transition-state theory on optB88-vdW//r2SCAN+rVV10 (no better than guessing on published processes) run on H/Si(100)-(2×1) (1 H per dimer atom) vs a-SiO2 (OH density 4.1 nm⁻²), initial uptake of GeH4 with no inhibitor, 10 Pa precursor partial pressure (remark: r2SCAN+rVV10 missed its lab check on sticking probabilities; first steps on ideal surfaces, not a film's selectivity; one patch of a glass that a learned potential made; the reference surface relaxed to a lower form; the slab has a lower form; this approach missed its lab check on selectivity) finished: base-10 logarithm of the ratio of uptake rates on H-passivated Si versus SiO2 at 400 °C = -4.2, base-10 logarithm of the ratio of uptake rates on H-passivated Si versus SiO2 at 500 °C = -3.5, base-10 logarithm of the ratio of uptake rates on H-passivated Si versus SiO2 at 600 °C = -2.9